First-principles data

the reaction SiH4* + Cl* → SiH3* + HCl* on Si-terminated C54-TiSi2(111) precovered with 10.3 Cl per nm², 1.36 nm² cell; harmonic transition-state theory on RPBE//rev-vdW-DF2 (remark: the surface itself rearranges; the layer rearranges into a lower form than its reference; an adsorbed state may be short-lived; the layer has a lower arrangement that the search missed; the layer rearranges into a higher form than its reference, and a lower one may exist; may include a further rebuilding of the surface; a lower path may have been missed; only an estimate, as no saddle converged); log10 kb (s⁻¹ per site, unit coverages) at 300 °C -3.9
surface reaction Al(CH3)2ClF* + TiF3* → Ti(CH3)F3* + Al(CH3)ClF* on the Al-terminated γ-TiAl(110) surface; harmonic transition-state theory on r2SCAN+rVV10//rev-vdW-DF2 (remark: the same calculation in rev-vdW-DF2 missed its lab check on barriers; the saddle is only one stage's, and another may be higher; the barrier may be too low, as DFT didn't follow the whole path; DFT didn't follow the whole path; the slab's lower magnetic state isn't used); log10 kb (s⁻¹ per site, unit coverages) at 300 °C 1.0
AlHBr2* → AlHBr* + Br* on Mo(110); harmonic transition-state theory on optB88-vdW//rev-vdW-DF2 (remark: the same calculation in rev-vdW-DF2 missed its lab check on barriers; a bond is so stretched that an adsorbate may be little more than its pieces; the saddle is mainly another motion than the bond's breaking); log10 kb (s⁻¹ per site, unit coverages) at 300 °C 6.7
the reaction Mo(NH3)F2* → MoF2* + NH3* on Mo/N-terminated β-Mo2N(001); harmonic transition-state theory on rev-vdW-DF2 (remark: this method missed its lab check on barriers; the program warned about an electronic state); log10 kb (s⁻¹ per site, unit coverages) at 300 °C 6.6
the reaction O2* → 2 O* on Ru(0001) precovered with 2.5 acac per nm², 1.59 nm² cell, acac: acetylacetonate; harmonic transition-state theory on r2SCAN+rVV10//rev-vdW-DF2 (remark: the same calculation in rev-vdW-DF2 missed its lab check on clean surfaces' barriers; the barrier may be far too high, as the top wasn't joined to the reactant; no saddle, as the path falls straight to the products); log10 kb (s⁻¹ per site, unit coverages) at 300 °C -19.8
decomposition of N(CH3)2* to CH3NCH2* and H* on the Sc/Si-terminated (010) surface of ScSi indexed with c < a < b; harmonic transition-state theory on RPBE//rev-vdW-DF2 (remark: the program warned about an electronic state); log10 kb (s⁻¹ per site, unit coverages) at 300 °C 5.2
the reaction Ti(N(CH3)2)2* + H* → Ti(N(CH3)2)* + HN(CH3)2* on Al-terminated Al3Ti(110); harmonic transition-state theory on rev-vdW-DF2 (remark: this method missed its lab check on barriers; the program warned about an electronic state; the saddle is only one stage's, and another may be higher; DFT didn't follow the whole path); log10 kb (s⁻¹ per site, unit coverages) at 300 °C 7.9
the reaction MoO2Br2* + H* → MoO2Br* + HBr* on Si-terminated tetragonal MoSi2(112); harmonic transition-state theory on r2SCAN+rVV10//rev-vdW-DF2 (remark: the same calculation in rev-vdW-DF2 missed its lab check on barriers; the surface itself rearranges); log10 kb (s⁻¹ per site, unit coverages) at 300 °C 6.9
H–O bond cleavage in adsorbed OH, leaving H* and O*, on TaSi2(10-12) with Si termination; harmonic transition-state theory on r2SCAN+rVV10//rev-vdW-DF2 (remark: the same calculation in rev-vdW-DF2 missed its lab check on barriers; the surface itself rearranges); log10 kb (s⁻¹ per site, unit coverages) at 300 °C -0.5
CH3CH(CH3)NCCHNC(C)CH3(ads) → CH3CH(CH3)NCCHN(ads) + CH3CC(ads) on mixed-terminated (Al/Co) CoAl(110); harmonic transition-state theory on r2SCAN+rVV10//rev-vdW-DF2 (remark: the same calculation in rev-vdW-DF2 missed its lab check on barriers; the energy of spin polarization is rev-vdW-DF2's; the program warned about an electronic state; the slab's lower magnetic state isn't used); log10 kb (s⁻¹ per site, unit coverages) at 300 °C 3.9
*Al(CH3CH(CH2)CH3)3 + *CuI → *Al(CH3CH(CH2)CH3)3I + *Cu over θ-CuAl2(001) (Al-terminated); harmonic transition-state theory on RPBE//rev-vdW-DF2 (remark: the surface itself rearranges; only an estimate, as no saddle converged; further bonds break past the saddle); log10 kb (s⁻¹ per site, unit coverages) at 300 °C -0.9
SiH3SiH2SiH2(ads) → SiH2SiH2(ads) + SiH3(ads) on mixed-terminated (Co/Si) CoSi(100); harmonic transition-state theory on RPBE//rev-vdW-DF2; log10 kb (s⁻¹ per site, unit coverages) at 300 °C 9.9
NH3* + F* → NH2* + HF* on Rh(111); harmonic transition-state theory on r2SCAN+rVV10//rev-vdW-DF2 (remark: the same calculation in rev-vdW-DF2 missed its lab check on barriers; the slab's lower magnetic state isn't used); log10 kb (s⁻¹ per site, unit coverages) at 300 °C 9.3
the reaction Ni(CO)4* → Ni(CO)3* + CO* on Ni/Si-terminated NiSi(111); harmonic transition-state theory on RPBE//rev-vdW-DF2; log10 kb (s⁻¹ per site, unit coverages) at 300 °C 1.4; log10 of the reaction probability per gas-surface collision at 300 °C -11.9
the reaction SiClI2* → SiClI* + I* on Ni-terminated δ-Ni2Si(100) (axes b < a < c); harmonic transition-state theory on r2SCAN+rVV10//rev-vdW-DF2 (remark: the same calculation in rev-vdW-DF2 missed its lab check on barriers; an adsorbate has partly split; the path may not begin at the reactant's pose; no saddle was found on the path); log10 kb (s⁻¹ per site, unit coverages) at 300 °C 5.8
AlH(CH3)2Cl* + RuCl3* -> Al(CH3)2Cl* + RuHCl3* on Al-terminated RuAl (100); harmonic transition-state theory on r2SCAN+rVV10//rev-vdW-DF2 (remark: the same calculation in rev-vdW-DF2 missed its lab check on barriers; the barrier may be far too high, as the path may not begin at the reactant's lowest pose); log10 kb (s⁻¹ per site, unit coverages) at 300 °C 1.5
Ir(CH2CHCH2)(CO)3* + O* → Ir(CH2CCH2)(CO)3* + OH* on Ir(111); harmonic transition-state theory on RPBE//rev-vdW-DF2 (remark: the barrier may be far too high, as the path may not begin at the reactant's lowest pose); log10 kb (s⁻¹ per site, unit coverages) at 300 °C -1.8
AlHI* → AlH* + I* on Cu(111); harmonic transition-state theory on optB88-vdW//rev-vdW-DF2 (remark: the same calculation in rev-vdW-DF2 missed its lab check on barriers); log10 kb (s⁻¹ per site, unit coverages) at 300 °C 11.9
AlCl2I(a) → AlClI(a) + Cl(a) on NiAl(110)-Al/Ni; harmonic transition-state theory on r2SCAN+rVV10//rev-vdW-DF2 (remark: the same calculation in rev-vdW-DF2 missed its lab check on barriers); log10 kb (s⁻¹ per site, unit coverages) at 300 °C 9.8; log10 of the reaction probability per gas-surface collision at 300 °C 0.0
AlFI3(a) → AlFI2(a) + I(a) on RhAl(110)-Al/Rh; harmonic transition-state theory on RPBE//rev-vdW-DF2 (remark: a bond is so stretched that an adsorbate may be little more than its pieces; the barrier may be too low, as DFT didn't follow the whole path); log10 kb (s⁻¹ per site, unit coverages) at 300 °C 6.9
reaction CO* → C* + O* on Si-terminated CoSi2(111) precovered with 16.1 Si per nm², lateral cell area: 1.12 nm²; harmonic transition-state theory on rev-vdW-DF2 (remark: this method missed its lab check on clean surfaces' barriers; the surface itself rearranges); log10 kb (s⁻¹ per site, unit coverages) at 300 °C -1.1
reaction W((CH3)3CN)2* → W(CH3C(CH2)(CH3)N)((CH3)3CN)* + H* on W(110); harmonic transition-state theory on r2SCAN+rVV10//rev-vdW-DF2 (remark: the same calculation in rev-vdW-DF2 missed its lab check on barriers; a ligand is bound by another atom than usual); log10 kb (s⁻¹ per site, unit coverages) at 300 °C -0.5
SiHOCH3(ads) → CH3O(ads) + SiH(ads) on NbSi2(10-12) with Si termination; harmonic transition-state theory on r2SCAN+rVV10//rev-vdW-DF2 (remark: the same calculation in rev-vdW-DF2 missed its lab check on barriers); log10 kb (s⁻¹ per site, unit coverages) at 300 °C 5.8
the reaction Ta(NH2)F5* → Ta(NH)F5* + H* on N-terminated ε-TaN(10-11); harmonic transition-state theory on r2SCAN+rVV10//rev-vdW-DF2 (remark: the same calculation in rev-vdW-DF2 missed its lab check on barriers; the barrier may be far too high, as the path may not begin at the reactant's lowest pose; further bonds break past the saddle); log10 kb (s⁻¹ per site, unit coverages) at 300 °C -13.2